## cubic yttrium oxide, Y-site Bi ($\mathrm{Bi_{Y}}$), on the Y site with 6 O neighbours at a mean 2.28 Å, net spin 1 μB at charge -3 and 0 μB at charge -4
DD-r²SCAN results
remark: one charge is never the lowest (negative U); it has rearranged away from the named sites; the same atoms are lower as another defect
offset ΔQ of the potential energy curve minima for charge states -3 and -4: 3.29 amu^½ Å
ΔR$_{max}$ between charge states -3 and -4: 0.26 Å

## indium gallium oxide (amorphous, 3 In per 1 Ga), metal atom (of those within 4 Å) whose 1s level changes most at an O vacancy (charge +2)
LAK on r²SCAN geometries results
remark: such values missed their lab check, which had only other elements; a learned potential made the glass; some sites aren't minima in HSE06; some sites include a lasting rearrangement of the glass
¹¹⁵In NMR quadrupolar coupling magnitude abs(C_Q), averaged over 27 In sites: 251 MHz
lowest absolute value of C_Q(¹¹⁵In) across 27 sites occupied by indium: 91 MHz
¹¹⁵In nuclear quadrupole coupling constant C_Q (absolute value, maximum over 27 indium sites): 448 MHz
spread (1 s.d.) in the absolute value of the nuclear quadrupole coupling constant C_Q of ¹¹⁵In among 27 sites where the atom is indium: 86 MHz
¹¹⁵In C_Q magnitude (mean of the 6 sites with 4 O neighbors): 300 MHz
¹¹⁵In C_Q magnitude (mean of the 16 sites with 5 O neighbors): 253 MHz

## interstitial O at the interface between SiO$_{2}$ and Si$_{0.5}$Ge$_{0.5}$(001) strained to the Si lattice, 0.9 Å into the Si0.5Ge0.5 from interface 2, bonded to 1 Ge + 1 Si at charge 0, bonded to 2 Si at charge -2, Fermi level at the VBM of Si0.5Ge0.5, against O2 molecules
HISS results
remark: one site in one model; not checked against measurements
defect formation energy in charge state 0: -3.38 eV

## OsAl (Pm-3m), free-standing 1.95 nm thick (100) film, 13 atomic layers, both faces Al-terminated, 300 K, current along [010]
PBEsol on rescaled r²SCAN geometries results
remark: not checked against measurements
ballistic conductance per width G/W at -0.2 eV relative to the Fermi level: 28.4 G₀/nm
ballistic conductance per width G/W at -0.1 eV relative to the Fermi level: 27.6 G₀/nm
ballistic conductance per width G/W at +0.1 eV relative to the Fermi level: 24.0 G₀/nm
ballistic conductance per width G/W at +0.2 eV relative to the Fermi level: 21.2 G₀/nm

## aqueous-phase Ge–O bond breaking by the HF$_{2}$⁻ anion in germanium silicate modeled by the GeF$_{3}$-OSi(OH)$_{3}$ cluster, 3 further explicit waters, etchant at 1 mol/L, associative path
LC-ωPBE-D3(BJ)/SMD//B3LYP-D4 results
remark: this method missed its lab check
maximum Gibbs energy rise from the reactants or any minimum to a later transition state at 25 °C: 36.5 kJ/mol
log10 of the pseudo-first-order Eyring rate constant per bond in s⁻¹ at 25 °C and 1 mol/L etchant: 6.4

## indium zinc oxide (amorphous, 1 In per 5 Zn), Zn atom (bonded to 4 O; 3.12 Å from the defect) at an O vacancy holding one H (charge +1; as H on metal; the missing O was bonded to 4 Zn; nearest metals Zn at 1.9 Å, Zn at 2.0 Å, Zn at 2.1 Å, Zn at 3.1 Å and Zn at 3.1 Å)
DFT-r2SCAN results
remark: not checked against measurements; a learned potential made the glass; without the cell's charged background, about 0.2 eV higher per unit of positive charge; with the core hole its sign may differ
ΔE$_{B}$(Zn 1s, initial state) with respect to the pristine-film Zn average: -0.22 eV
initial-state contribution to the Zn 1s binding energy shift, referenced to the same atom with no defect present: 0.02 eV

## Ir interstitial in a-La$_{2}$Si$_{2}$O$_{7}$, charge +1, Fermi level at mid-gap, mean over cells' lowest sites
DFT-r2SCAN results
remark: not checked against measurements; a learned potential made the glass
E$_{sol}$ (ref. bulk Ir): 2.97 eV
insertion energy relative to an isolated Ir atom: -4.13 eV

## rupture of the Zr–O linkage of Zr(OH)$_{3}$-OZr(OH)$_{3}$ (a molecular model of ZrO$_{2}$) in water on attack by HO$_{2}$⁻ (whose O–O linkage stays intact), 3 further explicit waters, etchant at 1 mol/L, a path on which the metal first binds the new group
ωB97M-V/SMD//B3LYP-D4 results
remark: this method missed its lab check; includes the metal's uptake of water; the metal may hold too few waters; forms with a further bridge, which can be much lower, were left out
Gibbs free energy of the fourth transition state (Zr-O bond cleavage) relative to the separated reactants at 25 °C: -99.4 kJ/mol
relative free energy of the product complex (PC) at 25 °C, with the sum of the isolated reactants set to zero: -108.8 kJ/mol

## alpha-quartz SiO2 (P3221), B on Si's site next to interstitial Na, charge +1, spin 1/2, about C1 symmetry, nucleus: B with 3 O at 1.35 to 1.39 Å, part of the defect, 2.57 Å from the atom with the most spin
PBEsol on HSE06 geometries results
remark: not fully relaxed
¹¹B isotropic HFCC: -0.71 MHz
¹¹B anisotropic hyperfine constant b (A∥ = a + 2b): 0.90 MHz
¹¹B quadrupolar coupling constant C$_{Q}$: 3.07 MHz
integrated spin magnetization in the atom's Voronoi volume: -0.002 electrons

## magnesium aluminate spinel, Al-site Ca ($\mathrm{Ca_{Al}}$)
r²SCAN with HSE06 band edges + a polaron self-interaction correction results
remark: this method missed its lab check on levels
0–0 transition energy for electron capture starting from charge state 0: 5.50 eV
E$_{rel}$ (e⁻ capture at q = 0): 1.13 eV
mean phonon energy ħω for electron capture at q = 0: 76 meV
lower bound on the Huang–Rhys factor S for electron capture in charge state 0: 14.9
classical barrier for nonradiative electron capture in the 0 charge state: 4.22 eV
emission FWHM at 300 K for electron capture in charge state 0: 0.73 eV

## reaction NiCp(NO)* → Ni(Cp)* + NO* on Al/Ni-terminated NiAl(110) precovered with 3.0 (Cp) per nm², 1.64 nm² cell
RPBE//rev-vdW-DF2 results
remark: the reactant is unbound in this method, so this means little
activation barrier relative to the adsorbed reactant: 0.82 eV

## oxidation of the Ge–Si bond in the SiGe cluster model GeHF$_{2}$-SiH$_{3}$ by HO$_{2}$⁻ in water, 3 further explicit waters, etchant at 1 mol/L, multistep oxidation
PBE0-D3(BJ)/SMD//B3LYP-D4 results
remark: this method missed its lab check; counts from a minimum that may not be reached; ωB97M-V's barriers for Ge and SiGe are far above those from measured etch rates
log10 of the pseudo-first-order Eyring rate constant per bond in s⁻¹ at 25 °C and 1 mol/L etchant: 2.4